Q: What does SevenNet-l3i5 (machine-learned potential) give for InAlO3 (Cc)?
A: The cell volume per atom is 15.5 A^3/atom.

Q: What does GGA-PBEsol give for Ga2B4N3P3 (Cm, #8)?
A: The cell volume per atom is 13.3 A^3/atom.

Task: estimate the DFT-LDA result for CdZn5S5O (P3m1).
Answer: cell volume per atom 18.1 A^3/atom

Q: What does r²SCAN give for TiMoC (I-4m2, #119)?
A: The cell volume per atom is 12.9 A^3/atom.